First-principles data

Within PBEsol+D3, AgInSTe (I212121) is found to have a theoretical band gap E_g of 0.18 eV. Within rVV10, SnBr2 (C2/m) (uniaxially strained by +1.5% along [100]) is found to have a volume of 32.1 Å³/atom.